First-principles data

Q: What does r2SCAN give for BeHgCsF<sub>6</sub> (C2)?
A: The effective mass of holes normal to the (100) plane is 40 m0.

Task: estimate the r2SCAN result for NpLa<sub>3</sub>O<sub>6</sub>Cl<sub>3</sub> (P6<sub>3</sub>/m).
Answer: m* of holes parallel to the (001) plane 14 m0 and c-axis hole effective mass 5.3 m0

Task: estimate the r²SCAN+rVV10 result for MgBaS<sub>2</sub> (P2<sub>1</sub>/c).
Answer: m<sub>h</sub>* (2° from c) 0.29 m0, hole mass 2° off the bc-plane normal 3.9 m0 and m<sub>h</sub>* along b 8.4 m0

Task: estimate the r²SCAN+rVV10 result for LaIBr<sub>2</sub> (Cmcm).
Answer: c-axis hole effective mass 0.50 m0, hole effective mass along the a axis 1.9 m0 and m<sub>h</sub>* along b 3.1 m0

Task: estimate the r²SCAN+U result for Co<sub>6</sub>OF<sub>11</sub> (C2).
Answer: hole mass 5° off the bc-plane normal 17 m0, m<sub>h</sub>* along b 18 m0 and m<sub>h</sub>* (5° from c) 34 m0

Q: What does r²SCAN+rVV10 give for PaTmBa<sub>2</sub>S<sub>6</sub> (P2<sub>1</sub>/c)?
A: The hole eff. mass (15° from ab-plane normal) is 2.8 m0, the m<sub>h</sub> at 15° to [100] is 3.8 m0 and the m<sub>h</sub>* along b is 4.5 m0.

Task: estimate the r²SCAN+U result for V<sub>2</sub>K<sub>2</sub>O<sub>5</sub> (C2/m).
Answer: m<sub>h</sub>* along b 4.9 m0 and hole effective mass along the a axis 7.0 m0

Q: What does r2SCAN give for KEuSe<sub>2</sub>O<sub>8</sub> (P-1)?
A: The m<sub>h</sub>* at 18° from [01−1] is 12 m0, the hole effective mass m<sub>h</sub>* at 19° from the b* axis is 16 m0 and the hole mass 6° off the bc-plane normal is 37 m0.